DFT results

At the DFT (PBEsol) level, HfTi$_2$CN$_2$ (space group P3m1) shows an elastic stiffness coefficient c$_{33}$ of 499.0 GPa, an elastic stiffness coefficient c$_{44}$ of 208.1 GPa, a Drude plasma energy ħω_p averaged over directions of 5.910 eV, an ω$_p$ (basal plane) of 6.077 eV, a free-carrier plasma energy in the c direction of 5.561 eV and a ⟨ρλ⟩ (orientational average) of 9.141 10⁻¹⁶ Ω m².

At the rigid-ion Morse (force field) level, rhombohedral barium titanium oxide (space group R3m) ([0001] axis strained uniaxially by -3%) (remark: doubtful) shows a strain energy per atom of 11.55 meV per atom and a σ$_{uniaxial}$ (tensile > 0) of -9.658 GPa.

According to DFT (PBEsol), In2PSb (space group R-3m) has a lowest optical-branch frequency at the BZ center (negative for an imaginary mode) of 78.79 1/cm, a phonon-limited basal-plane resistivity at room temperature of 31.72 μΩ cm, a phonon-limited resistivity along the c axis at room temperature of 34.78 μΩ cm, an EPC constant λ of 1.317 and an electronic mean free path ℓ at room temperature of 4.072 nm.

According to PET-OMat-S (machine-learned potential), ordered Ge$_{0.25}$Si$_{0.75}$ (space group P3m1) (ε$_{biax}$ = -3% in the (0001) plane, all other strains zero) has a strain energy per atom of 26.40 meV per atom and an avg. in-plane stress (+ = tension) of -7.041 GPa.